First-principles data

Mn$_{2}$O$_{7}$Sr$_{3}$ (space group #139) | HSE06 | calculated E$_{gap}$ 2.2 eV
Cu2HgSiS4 (space group I-42m), temperature: 600, bands: hse06, doping: 21 | Boltzmann transport at a constant relaxation time (r2SCAN's bands fitted to HSE06's, with spin-orbit coupling) | peak thermoelectric power factor (PF) for holes at 600 K with a constant relaxation time of 10 fs 73.5 μW/(cm K²) | p-type PF_max (best axis, 600 K, τ = 10 fs) 83.2 μW/(cm K²) | best-to-worst-axis S²σ ratio at 600 K, at the hole concentration that maximizes the best-axis S²σ 1.5